First-principles data

In2IrSr, (001)-oriented film, thickness of about 8 Å, with substitution of the outermost In by Al
functional: DFT-PBEsol
remark: doubtful
work function φ: 3.77 eV

CoPS(010) surface (P2_1/c), 8.0 Å thick film
functional: PET-OMat-S (machine-learned potential)
γ_surf: 1.18 J/m2

AuRuNb6 (Pm-3), Co incorporated on the Ru sublattice, 1 of 4 replaced
functional: hybrid DFT (HSE06)
substitution energy E_sub: 2.01 eV

D022 NbAl3 (I4/mmm), Na substituting for Al (site 2 of 2), 3.7% Na
functional: DFT (r2SCAN)
DOS near EF (about ±0.4 eV): 0.273 states/eV per atom